DFT results

[optPBE-vdW] PtNi₅(110) surface (space group P4/mmm), d_slab = 3.6 Å: DOS within ~0.2 eV of EF = 1.695 states/eV per atom, spin polarisation near the Fermi level = -70.67 %, max. atomic spin moment ms = 0.733 μB
[DFT (PBEsol)] Mn₃Co, (0001)-cut slab, ~8 Å thick, outermost Co replaced by Ni: DOS within ~0.2 eV of EF = 1.143 states/eV per atom
[DFT (LDA)] Ta₂Mo₂CN (space group P-3m1): DOS within ~0.2 eV of EF = 0.545 states/eV per atom
[hybrid DFT (HSE06)] HfTi2Ge2 (space group P4/mbm): DOS within ~0.2 eV of EF = 0.547 states/eV per atom
[hybrid DFT (HSE06)] TiTa₂Nb₆ (space group C2/m): DOS within ~0.2 eV of EF = 1.138 states/eV per atom
[HISS] La₂CuSi₂(010) surface (space group C2/m), d_slab = 8.4 Å: DOS within ~0.2 eV of EF = 0.525 states/eV per atom
[DFT (r2SCAN)] ZrIrP (space group Pnma), (100) surface, 9.7 Å film: DOS within ~0.2 eV of EF = 0.342 states/eV per atom
[MVS] TiRuCoAl (space group F-43m) (remark: doubtful): DOS within ~0.2 eV of EF = 0.089 states/eV per atom
[DFT (r2SCAN)] Au4Cu (space group I4/mmm), (101) surface, 11.3 Å film: DOS within ~0.2 eV of EF = 0.282 states/eV per atom
[DFT (r2SCAN)] TiNbWAl (space group F-43m), (110) surface, 4.5 Å film: DOS within ~0.2 eV of EF = 0.982 states/eV per atom
[DFT (PBEsol)] NiAu₂Zn₂, (001)-cut slab, ~11 Å thick, indexed on the ordered crystal's axes, outermost Zn replaced by Mg: DOS within ~0.2 eV of EF = 0.455 states/eV per atom
[DFT (PBEsol)] Mg₃CuAl₃Ge₂(10-10) surface (space group P-62m), d_slab = 5.8 Å: DOS within ~0.2 eV of EF = 0.577 states/eV per atom
[DFT (PBEsol)] Ti₂GaC(11-20) surface (space group R3m), d_slab = 4.6 Å: DOS within ~0.2 eV of EF = 0.878 states/eV per atom
[HSE12s] Sc₃CoAg₂(010) surface (space group Cmmm), d_slab = 20.5 Å: DOS within ~0.2 eV of EF = 0.657 states/eV per atom
[HSEsol+SOC] BaInP (space group P4/nmm): DOS within ~0.2 eV of EF = 0.177 states/eV per atom
[DFT (r2SCAN)] W₄Mo₄Cr(010) surface (space group Fmmm), d_slab = 14.0 Å: DOS within ~0.2 eV of EF = 0.636 states/eV per atom
[MS-B86bl] Sc₄HfRu(110) surface (space group P4/mmm), d_slab = 6.8 Å: DOS within ~0.2 eV of EF = 1.404 states/eV per atom
[DFT (r2SCAN)] ScPtGaAl(110) surface (space group Cmc2₁), d_slab = 11.5 Å: DOS within ~0.2 eV of EF = 0.496 states/eV per atom
[SG4] In₅Ge, (010)-cut slab, ~8 Å thick, outermost In replaced by Sn (remark: doubtful): DOS within ~0.2 eV of EF = 0.540 states/eV per atom
[r2SCAN+rVV10] Ni₂AgIn₂ (space group P-3m1): DOS within ~0.2 eV of EF = 0.502 states/eV per atom
[DFT (PBEsol)] Dy₂CuGa(110) surface (space group P4/mmm), d_slab = 4.9 Å (remark: not the ground state): DOS within ~0.2 eV of EF = 4.265 states/eV per atom, spin polarisation near the Fermi level = -70.03 %
[DFT (PBEsol)] Pd6InBi2, (10-10) film, about 13 Å thick (on the ordered crystal's own axes), with Ag for the outermost Pd: DOS within ~0.2 eV of EF = 0.456 states/eV per atom
[DFT (PBEsol)] BaRhCu₂(11-20) surface (space group R3m), d_slab = 4.3 Å: DOS within ~0.2 eV of EF = 0.606 states/eV per atom
[DFT (r2SCAN)] PtCuAl₄(001) surface (space group C2/m), d_slab = 7.0 Å: DOS within ~0.2 eV of EF = 0.403 states/eV per atom